With LAK on r2SCAN geometries, we obtain for an In atom (bonded to 5 O and 1 H; to 6 O without the defect; 1.91 Å from the defect) at an O vacancy holding one H (charge +1; as H on metal; the missing O was bonded to 1 In and 3 Zn; nearest metals Zn at 1.9 Å, In at 1.9 Å, Zn at 2.0 Å, Zn at 3.1 Å and Zn at 3.2 Å) in low-density amorphous structure of InGaZnO4 at 4.75 grams per cubic centimetre (remark: such values missed their lab check, which had only other elements; a learned potential made the glass) a ¹¹⁵In NMR quadrupolar coupling parameter C_Q of -120 MHz.